Calculated properties

vertically stacked bilayer of PtSSe over PtS2 (PtSSe ordered Se-Pt-S from below) in AbC BcA stacking, sites lettered from the bottom, anions in capitals, strained to a common lattice | HSE06-D3(BJ) on r2SCAN+rVV10 geometries (remark: not checked against measurements; sensitive to the layer spacing, which this method didn't relax) | ΔE relative to AbC AbC stacking 42.92 meV per unit cell
vertically stacked bilayer of SnSSe over PtSe2 (SnSSe ordered Se-Sn-S from below) in AbC BcA stacking, sites lettered from the bottom, anions in capitals, strained to a common lattice | DFT (LDA) (remark: not checked against measurements) | ΔE relative to AbC AbC stacking -4.88 meV per unit cell | interlayer separation measured between the facing planes of atoms 2.739 Å | electrostatic potential of the top vacuum region relative to the bottom one -259.5 mV | rigid-layer shear mode frequency 20.4 cm-1 | rigid-layer LBM frequency 34.4 cm-1
vertically stacked bilayer of HfSSe over HfSe2 (HfSSe ordered S-Hf-Se from below) in AbC BcA stacking, sites lettered from the bottom, anions in capitals, strained to a common lattice | rev-vdW-DF2 (remark: not checked against measurements; sensitive to the choice of valence shells) | ΔE relative to AbC AbC stacking 28.51 meV per unit cell | interlayer separation measured between the facing planes of atoms 3.139 Å
AbC BcA parallel bilayer of CdI2-structured ZnCl2, sites lettered from the bottom, anions in capitals | rev-vdW-DF2 (remark: not checked against measurements) | ΔE relative to AbC AbC stacking 1.14 meV per unit cell | interlayer separation measured between the facing planes of atoms 3.103 Å | rigid-layer shear mode frequency 16.1 cm-1 | rigid-layer LBM frequency 35.7 cm-1